Q: What does HSEsol+SOC give for Ba3RaTe4 (Pm-3m)?
A: The hole mass (harmonic mean over directions) is 0.327 m_e, the shear modulus (Hill average) is 18.01 GPa, the Young's modulus (Hill average) is 45.56 GPa, the highest zone-centre vibration of the computed cell is 101.9 cm⁻¹, the energy of mixing from RaTe and BaTe in the Fm-3m structure is 5.138 meV/atom and the Poisson's ratio (Hill average) is 0.265.

Q: What does MACE-MPA-0 (machine-learned potential) give for NiPd4Ag3 (Fmmm)?
A: The bulk modulus is 121 GPa.

Q: What does DFT-r2SCAN give for Pt-site Mn in Pt3In7 (Im-3m) (1 in 12)?
A: The substitution energy is 2.07 eV.

Q: What does PBEsol+DMFT give for a Mn3Fe2Co2(11-20) slab (R-3m) (3.6 Å film)?
A: The calculated band gap is 0.00 eV.

Task: estimate the DFT-r2SCAN result for a Ta4W2Mo3(10-10) slab (P-3m1) (11.7 Å film).
Answer: density of states within about 0.2 eV of the Fermi level 0.788 states/eV per atom

Task: estimate the r²SCAN0 result for a neutral Ba self-interstitial in Ba4SrAu2O8 (I4/mmm) (30-atom cell) (remark: doubtful).
Answer: calculated widest gap near the Fermi level 2.005 eV

Q: What does DFT-PBEsol give for Fe8Pt (I4/mmm)?
A: The density is 10.15 g/cm³, the mean distance to the nearest neighbour is 2.415 Å, the lattice constant a is 8.564 Å, the lattice constant c is 2.863 Å and the mean distance from Fe to its 12 nearest neighbours is 2.587 Å.

Q: What does DFT-PBEsol give for the (010) surface of MgHg2Se3 (Imm2) (12.9 Å film)?
A: The calculated smallest direct gap is 0.828 eV.

Task: estimate the DFT-r2SCAN result for WInO4 (P2_1/c).
Answer: formation energy -2.01 eV/atom

Q: What does rVV10 give for Mg substituting for In in Bi2Te3-type In2Te3 (R-3m) (1 in 14)?
A: The density of states within about 0.4 eV of the Fermi level is 0.431 states/eV per atom.

Q: What does DFT-PBEsol give for the (010) surface of Hf5Zn (Cmmm) (19.4 Å film)?
A: The surface energy is 2.11 J/m2.

Q: What does DFT-r2SCAN give for Cu substituting for Ca in Ca3PBr3 (Pm-3m) (8.33% Cu) (remark: doubtful: the moment doesn't fit the electron count, so bands are partly filled on this k-mesh)?
A: The net spin moment of the cell is 0.852 μB and the largest spin moment on one atom is 0.351 μB.

Task: estimate the DFT-r2SCAN result for a neutral Ru-site vacancy (site 1 of 3) in Ru3CuAl4 (P4/mmm) (32-atom cell).
Answer: mean outward shift of the defect site's first shell of neighbours 0.007 Å and largest shift of a host atom 0.063 Å

Task: estimate the DFT-r2SCAN result for La2TiZnBiAsO2 (I212121).
Answer: density 7.029 g/cm³, mean distance to the nearest neighbour 2.505 Å, lattice constant a 5.885 Å, lattice constant b 5.932 Å, lattice constant c 19.13 Å and mean distance from As to its 4 nearest neighbours 2.580 Å

Task: estimate the DFT-r2SCAN result for SrCa3Au2P2 (Cm) (remark: doubtful).
Answer: mean electron effective mass 0.50 m_e

Task: estimate the DFT-PBEsol result for neutral F at an interstitial site in Al8PAs3Sb4 (C2) (32-atom cell, from the pure elements).
Answer: formation energy -2.81 eV

Task: estimate the DFT (LDA) result for a neutral Y-on-La antisite defect in LaY3As4 (Cmmm) (32-atom cell).
Answer: density of states within about 0.4 eV of the Fermi level 0.129 states/eV per atom

Q: What does DFT (LDA) give for a WIr8(001) slab (I4/mmm) (7.7 Å film) (remark: doubtful: it includes the strain energy of another functional's geometry)?
A: The surface energy is 4.13 J/m2.

Q: What does MACE-MPA-0 (machine-learned potential) give for CaLa2Ni4Ga2 (C2/m)?
A: The formation energy is -0.47 eV/atom.

Q: What does r²SCAN0 give for Ge substituting for Sb in Al3PAsSb (P3m1) (under +2.4% of biaxial strain in the (0001) plane (on the ordered crystal's own axes), 1 in 4)?
A: The calculated gap between filled and empty levels is 0.000 eV.

Q: What does rev-vdW-DF2 give for In2Al2Se3Te (Pm)?
A: The bulk modulus is 25 GPa.

Task: estimate the DFT-PBEsol result for a neutral Al-site vacancy (site 1 of 3) in GaAlSb2 (Pmm2) (24-atom cell, from the pure elements) (remark: doubtful).
Answer: formation energy 2.17 eV

Task: estimate the DFT-HSE06 result for a CdHg2Te3(010) slab (Cc) (20.7 Å film).
Answer: calculated smallest direct gap 0.923 eV

Task: estimate the DFT-r2SCAN result for Zr2AgAl (I4/mmm).
Answer: lattice constant a 4.379 Å, lattice constant c 8.161 Å, density 6.732 g/cm³, mean distance to the nearest neighbour 2.993 Å and shortest distance between two atoms 2.993 Å

Q: What does DFT-HSE06 give for the (110) surface of MnPd2Sn (Fm-3m) (8.9 Å film)?
A: The calculated band gap is 0.00 eV.

Task: estimate the DFT-PBEsol result for a (10-10) film of YNb2B6 (about 14 Å thick ({11-20} on the underlying hexagonal axes), with Ta for the outermost Nb).
Answer: density of states within about 0.2 eV of the Fermi level 0.232 states/eV per atom

Task: estimate the PET-OMat-S (machine-learned potential) result for a neutral Cu-site vacancy in Mo5CuAl2 (P-4m2) (32-atom cell, from the pure elements).
Answer: formation energy 1.56 eV

Task: estimate the r²SCAN+D3(BJ)-ATM result for Ir-site Pt (site 2 of 2) in Mg3IrO6 (R-3) (1 in 4) (remark: not the ground state).
Answer: substitution energy 1.79 eV

Task: estimate the HSEsol result for a RbLaSe2(11-20) slab (R-3m) (13.2 Å film).
Answer: electron affinity 2.05 eV

Task: estimate the PBEsol+SOC result for CeNi2Si2 (I4/mmm).
Answer: density of states within about 0.2 eV of the Fermi level 1.198 states/eV per atom

Task: estimate the DFT-PBEsol result for Ba3Hf3As2P4 (P-1).
Answer: longitudinal speed of sound in a polycrystal 4.362 km/s, transverse speed of sound in a polycrystal 2.494 km/s and elastic Debye temperature 285.3 K

Task: estimate the SOGGA11 result for CaNi3 (R-3m) (remark: doubtful: it includes the strain energy of another functional's geometry).
Answer: formation energy -0.08 eV/atom